PBEsol predicts that Ga4InAs4Sb(1 0 0) surface (#44) (6.2 Å film) (remark: doubtful) has an E_vac − EF of 4.73 eV. vdW-DF3-opt1 gives a neutral Si vacancy (V_Si) in Y6Si2PTe3 (#12) (36-atom cell) an electronic density of states near the Fermi level (within about 0.4 eV) of 0.334 states/eV per atom. HSE06 predicts that Lu-site Ag (Ag_Lu) in zircon-type VLuO4 (#141) (1 in 6) has a calculated largest spacing between adjacent energy levels near the Fermi level of 2.552 eV, a calculated energy separation between the highest filled and lowest empty states of 0.000 eV, a net spin magnetic moment per cell of 2 μ_B and a maximum spin magnetic moment on a single atom of 0.624 μ_B. Measurements on undoped VLuO4 (I41/amd) find a band gap of 3.8 eV (single crystal). r2SCAN+SOC predicts that GaCuSrSi2 (#119) has an electronic density of states near the Fermi level (within about 0.2 eV) of 0.179 states/eV per atom. PBEsol predicts that half-Heusler RhMnSb(1 1 0) surface (10.6 Å film) has an electronic density of states near the Fermi level (within about 0.2 eV) of 0.675 states/eV per atom, a spin polarization near EF of 0.17 % and a maximum spin magnetic moment on a single atom of 3.852 μ_B. MEAM (force field) gives Ca4Mg3 (R-3) a B0 of 29 GPa. r2SCAN predicts that a neutral Al vacancy (V_Al) (8-fold site) in Al2Cu3Ni3 (#160) (32-atom cell) has an electronic density of states near the Fermi level (within about 0.4 eV) of 0.564 states/eV per atom. r2SCAN+rVV10 gives GaIn2P3 (#146) a calculated largest spacing between adjacent energy levels near the Fermi level of 1.146 eV and a calculated energy separation between the highest filled and lowest empty states of 1.146 eV.